{"compound": "Ti2IrRhCo2Al2", "space_group": "No. 115", "method": "DFT (r2SCAN)", "near-Fermi-level density of states (DOS, window half-width ≈ 0.4 eV) [states/eV per atom]": 0.306, "spin polarisation of the electronic states near the Fermi level [%]": 95.77, "largest on-site spin moment [μ_B]": 1.284}
{"compound": "RbCl2F", "space_group": "No. 8", "method": "GAM", "one-third of the trace of the high-frequency dielectric tensor": 2.331, "zero-frequency electronic refractive index (directional average)": 1.527}
{"compound": "BaSrInGaO5", "space_group": "No. 8", "method": "PBEsol+D3(BJ)", "remark": "doubtful: it includes the strain energy of another functional's geometry", "mixing energy relative to Ba2InGaO5 and Sr2InGaO5 in the Ima2 structure [meV per atom]": 11.29}
{"compound": "Al4PSb3", "space_group": "R3m", "system": "neutral P vacancy, 32-atom cell", "method": "hybrid DFT (HSE06)", "computed HOMO-LUMO energy gap ΔE_HL [eV]": 0.000}
{"compound": "Ti2VO6(100) slab", "space_group": "No. 58", "system": "thickness t = 4.7 Å", "method": "hybrid DFT (HSE06)", "nearest-neighbor distance averaged over all atoms [Å]": 1.822, "height difference between the highest and lowest nuclei in the film [Å]": 4.335, "separation of the closest pair of atoms [Å]": 1.808}
{"compound": "BaPdAg2In4", "space_group": "No. 166", "method": "DFT (r2SCAN)", "average volume per atom [A^3/atom]": 24.6}
{"compound": "In2PBi", "space_group": "No. 122", "method": "DFT (r2SCAN)", "lattice constant a [Å]": 6.343, "unit cell dimension c [Å]": 12.50}
{"compound": "Cd2HgZn2Se5(11-20) slab", "space_group": "No. 160", "system": "thickness t = 8.3 Å", "method": "DFT (LDA)", "electron affinity χ [eV]": 4.51}